## K3Na(SO4)2 [P-3m1]
DFT-r2SCAN results
energy separation ΔE to the next valence band: 0.00 eV

## Rb2LiSbCl6 [Fm-3m]
r²SCAN+rVV10 results
energy separation ΔE to the next valence band: 1.23 eV

## AgSi2BO6 [C2/c]
DFT-r2SCAN results
energy separation ΔE to the next valence band: 0.19 eV

## C8H6N2O4 [C2221]
r²SCAN+rVV10 results
energy separation ΔE to the next valence band: 0.00 eV

## Cs8Bi2Te [Immm]
r²SCAN+rVV10 results
energy separation ΔE to the next valence band: 0.01 eV

## NaAsTeO5 [P-1]
DFT-r2SCAN results
energy separation ΔE to the next valence band: 0.11 eV

## BaTi2TeO8 [C2/m]
DFT-r2SCAN results
energy separation ΔE to the next valence band: 0.16 eV

## Ca2TiSnSi2O10 [P-1]
DFT-r2SCAN results
energy separation ΔE to the next valence band: 0.10 eV

## Fr2KInCl6 [Fm-3m]
r²SCAN+rVV10 results
energy separation ΔE to the next valence band: 0.00 eV

## Ba4N2ICl [R-3m]
r²SCAN+rVV10 results
energy separation ΔE to the next valence band: 0.01 eV

## rubidium magnesium phosphate (RbMgPO4) [Pnma]
DFT-r2SCAN results
energy separation ΔE to the next valence band: 0.00 eV

## C12H38B4N2O6 [P-1]
r²SCAN+rVV10 results
energy separation ΔE to the next valence band: 0.00 eV

## C7H6BrNO [P212121]
r²SCAN+rVV10 results
energy separation ΔE to the next valence band: 0.00 eV

## Pb4CdF10 [R-3m]
DFT-r2SCAN results
energy separation ΔE to the next valence band: 0.00 eV

## SmZnPO [R-3m]
DFT-r2SCAN results
energy separation ΔE to the next valence band: 0.00 eV

## KNaTiBr6 [P312]
r²SCAN+rVV10 results
energy separation ΔE to the next valence band: 0.00 eV

## CdZnO2 [R3m]
DFT-r2SCAN results
energy separation ΔE to the next valence band: 0.00 eV

## RbKAu2F8 [I-4]
DFT-r2SCAN results
energy separation ΔE to the next valence band: 0.00 eV

## RbK2TbV2O8 [P-3m1]
DFT-r2SCAN results
energy separation ΔE to the next valence band: 0.00 eV

## TlSb(CO3)2 [C2/c]
r²SCAN+rVV10 results
energy separation ΔE to the next valence band: 0.00 eV

## AcAlMoO6 [P312]
DFT-r2SCAN results
energy separation ΔE to the next valence band: 0.35 eV

## NaSbP2S6 [P21]
DFT-r2SCAN results
energy separation ΔE to the next valence band: 0.09 eV

## LaCu3Te3 [R-3]
r²SCAN+rVV10 results
energy separation ΔE to the next valence band: 0.00 eV

## Y3CuSnS7 [P63]
DFT-r2SCAN results
energy separation ΔE to the next valence band: 0.00 eV